First-principles data

slab model of the orthorhombic Pbcn ZrO2 (110) surface (free-standing, 6 cation layers), 5.0 x 5.6 x 5.2 Å reference cell for hkl, uncovered surfaces, symmetry kept fixed by PBEsol on r2SCAN+rVV10 geometries (remark: not checked against measurements) => parent-crystal ΔE vs. bulk monoclinic (P21/c) 159.5 meV per cation
a free-standing (112) film of 8 cation layers cut from tetragonal (P42/nmc) Hf0.5Zr0.5O2, indexed on a 3.6 × 3.6 × 5.2 Å cell, Hf and Zr in alternate planes, with 1 HCl taken up on each face per 37 Å² cell by one-shot HSE06 on r2SCAN+rVV10 orbitals and geometries (remark: not checked against measurements) => parent-crystal ΔE vs. bulk monoclinic (P21/c) 125.9 meV per cation